Simulation summary

With HSE06 on r²SCAN geometries, we obtain for an O atom (bonded to 1 Ga and 2 Zn; to 1 In, 1 Ga and 1 Zn without the defect; 2.50 Å from the defect) at interstitial H (charge -1; as a hydroxyl; nearest metals Zn at 2.4 Å, In at 2.6 Å, In at 2.6 Å, In at 2.9 Å and Zn at 3.2 Å) in a-InGaZnO4 at a low density of 4.75 g/cm³ (remark: such values missed their lab check; a learned potential made the glass; it may ionize in a larger cell; metals trap two of the electrons, and in HSE06 such forms are almost never as stable as charge +1) a quadrupole coupling C_Q of ¹⁷O of 4.50 MHz.